{"compound": "InGaZnO₄ in the amorphous state", "system": "reaction In-O + H2O → In-OH + H-O of one molecule with one In-O bond, for one 2.13 Å bond chosen for a low-energy transition state, attacked In bonded to 5 O, leaving O bonded to 1 Ga and 2 In at 94° and 120° to that bond", "method": "PBE0-D3(BJ) on r²SCAN+rVV10 geometries", "remark": "a learned potential made the glass", "calculated gap of the cell at Γ (before the molecule comes) [eV]": 3.34, "calculated gap of the cell at Γ (with the molecule beside it, before it reacts) [eV]": 3.37}
{"compound": "rutile titanium(IV) oxide", "system": "W substitutional on Ti, charge +2, atom: Ti with 6 O at 1.87 to 2.06 Å, 3.0 Å from the defect", "method": "r²SCAN ΔSCF", "remark": "such values missed their lab check, which had only other elements", "core-level Ti 2p binding-energy shift (relative to the perfect crystal) [eV]": 0.08, "initial-state part of the Ti 2p shift (relative to the perfect crystal) [eV]": 0.06, "final-state (screening) part of the Ti 2p shift (relative to the perfect crystal) [eV]": 0.02}
{"compound": "neutral Tc atom interacting with a neutral In atom in vacuum", "system": "lowest state found, E(AB) − E(A) − E(B)", "method": "scalar-relativistic MP2", "remark": "not checked against measurements", "interaction energy (0.4 Å apart) [eV]": 5720.9, "interaction energy (0.45 Å apart) [eV]": 4092.2, "interaction energy (0.5 Å apart) [eV]": 3031.7, "interaction energy (0.6 Å apart) [eV]": 1737.5, "interaction energy (0.7 Å apart) [eV]": 1006.2, "interaction energy (0.8 Å apart) [eV]": 588.2}
{"compound": "neutral In atom interacting with a neutral I atom in vacuum", "system": "b = 0 trajectory on the lowest electronic state found, as a function of relative translational energy", "method": "scalar-relativistic ωB97M-V", "remark": "not checked against measurements", "distance of closest approach (at 1 eV) [Å]": 2.055, "distance of closest approach (at 3 eV) [Å]": 1.970, "distance of closest approach (at 10 eV) [Å]": 1.789, "distance of closest approach (at 30 eV) [Å]": 1.547, "distance of closest approach (at 100 eV) [Å]": 1.253, "distance of closest approach (at 300 eV) [Å]": 1.001}
{"compound": "Pca2_1 Hf₀.₅Zr₀.₅O₂(001) ferroelectric capacitor with Si-terminated CoSi₂(001) electrodes under short-circuit boundary conditions", "system": "8 cation planes thick, ordered alloy, fluorite-type CoSi2 strained to fit the film, abrupt single-domain model, polarization counted from cubic fluorite, planes counted from the interface that the polarization points away from", "method": "r²SCAN+rVV10", "remark": "not checked against measurements; the electrode is strained by up to 5.1%", "density of states at the Fermi level in cation plane 1 [per eV per cation]": 0.052, "density of states at the Fermi level in cation plane 2 [per eV per cation]": 0.0058, "density of states at the Fermi level in cation plane 3 [per eV per cation]": 0.00021, "density of states at the Fermi level in cation plane 4 [per eV per cation]": 1.5e-05, "density of states at the Fermi level in cation plane 5 [per eV per cation]": 2.8e-05, "density of states at the Fermi level in cation plane 6 [per eV per cation]": 0.00037}
{"compound": "one F atom on free-standing monolayer h-BN with a divacancy", "method": "r²SCAN+rVV10", "remark": "not checked against measurements; roughly relaxed, and needn't be a minimum or a saddle", "energy relative to the free atom (held at the neck of the widest channel) [eV]": -5.03}
{"compound": "indium gallium oxide (amorphous, 3 In per 1 Ga)", "system": "O atom (bonded to 2 In and 1 Ga; 3.50 Å from the defect) at an O vacancy holding one H (charge -1; as H on metal; the missing O was bonded to 3 In and 1 Ga; nearest metals Ga at 1.3 Å, In at 1.7 Å, In at 2.6 Å, In at 2.6 Å and In at 3.7 Å)", "method": "HSE06 on r²SCAN geometries", "remark": "such values missed their lab check; a learned potential made the glass; metals trap two of the electrons, and in HSE06 such forms are almost never as stable as charge +1", "quadrupole coupling C_Q of ¹⁷O [MHz]": 5.85}
{"compound": "HCOO adsorbed on Mo(110) precovered with 8.9 Cl per nm²", "system": "1.12 nm² cell", "method": "rev-vdW-DF2", "remark": "this method missed its lab check on clean surfaces; the layer rearranges into a higher form than its reference, and a lower one may exist", "formation energy (against H2O(g), CH4(g) and H2(g)) [eV]": 1.67, "change in adsorption energy from the clean surface (positive if weaker) [eV]": 1.83}